{"compound": "monoclinic As20CaMg9Si10", "space_group": "#4", "method": "r²SCAN", "bulk modulus B_0 [GPa]": 63}
{"compound": "cubic B2N4Sr3", "space_group": "#221", "system": "(210) surface plane", "method": "r²SCAN", "remark": "perhaps lowered by a distortion", "surface formation energy [J/m²]": 1.15}
{"compound": "tetragonal GeO8Zr3", "space_group": "#121", "system": "(112) surface plane", "method": "r²SCAN", "surface formation energy [J/m²]": 1.52}
{"compound": "cubic Ir3Pa", "space_group": "#221", "system": "(221) surface plane", "method": "r²SCAN", "surface formation energy [J/m²]": 2.54}
{"compound": "rhombohedral N4Ta9", "space_group": "#166", "system": "(10-12) surface plane", "method": "r²SCAN", "surface formation energy [J/m²]": 2.93}
{"compound": "tetragonal Ni7Pt4Te", "space_group": "#123", "method": "r²SCAN", "average volume per atom [A^3/atom]": 13.0}
{"compound": "tetragonal Al3BaIr4Zr", "space_group": "#123", "method": "r²SCAN", "shear modulus of elasticity [GPa]": 70, "elastic modulus [GPa]": 172}
{"compound": "tetragonal MgSmSn", "space_group": "#139", "method": "r²SCAN", "formation energy from the elements [eV/atom]": -0.70}
{"compound": "PbGd15O24", "space_group": "P-1", "method": "r²SCAN", "formation energy from the elements [eV/atom]": -3.55}
{"compound": "monoclinic Br32Ca16Cs15I16V", "space_group": "#8", "method": "r2SCAN0", "computed band gap [eV]": 3.04}
{"compound": "tetragonal Mn4Si7Ti4", "space_group": "#139", "method": "r²SCAN", "site magnetic moment (max.) [Bohr magnetons]": 1.93, "μ_0M [T]": 0.00, "abs(P(E_F)) [%]": 0.00, "energy of the lowest non-ferromagnetic order relative to the ferromagnetic state [meV per magnetic atom]": -28}
{"compound": "monoclinic Al4Ga2Mg2O11", "space_group": "#12", "method": "r²SCAN", "bulk modulus B_0 [GPa]": 198}